Calculated properties

r²SCAN run on a-InGaZnO₄ (low density, 5.53 g/cc), O atom (bonded to 1 In, 1 Ga and 2 Zn; 3.52 Å from the defect) at an O vacancy holding one H (charge -1; as H on metal; the missing O was bonded to 2 In, 1 Ga and 1 Zn; nearest metals Zn at 1.6 Å, In at 2.0 Å, In at 2.7 Å, Ga at 3.3 Å and Zn at 3.4 Å) (remark: not checked against measurements; a learned potential made the glass; metals trap two of the electrons, and in HSE06 such forms are almost never as stable as charge +1; includes a lasting rearrangement of the glass; without the cell's charged background, about 0.2 eV higher per unit of positive charge; with the core hole its sign may differ) finished: initial-state O 1s binding-energy shift (relative to its element's mean in the defect-free film) = 0.15 eV, initial-state O 1s binding-energy shift (relative to the same atom without the defect) = 0.10 eV